First-principles data

crystal, symmetry, functional, softest optical mode frequency at q = 0 (negative if unstable) [cm⁻¹]
monoclinic GaCl2Br, "C2/m, #12", rVV10, 31.63